## ordered Zn0.5Cd0.5O (P4/mmm)
r2SCAN results
remark: doubtful: it includes the strain energy of another functional's geometry
CdO–ZnO mixing energy (Fm-3m endmembers as reference): 115.1 meV per atom

## ordered Zn0.25Cd0.75O (Pm-3m)
SevenNet-l3i5 (machine-learned potential) results
remark: doubtful: the cell and its end members may not have kept one structure
CdO–ZnO mixing energy (Fm-3m endmembers as reference): 66.43 meV per atom

## ordered Zn0.75Cd0.25O (Pm-3m)
PBE+D3(BJ) results
remark: doubtful: it includes the strain energy of another functional's geometry
CdO–ZnO mixing energy (Fm-3m endmembers as reference): 89.92 meV per atom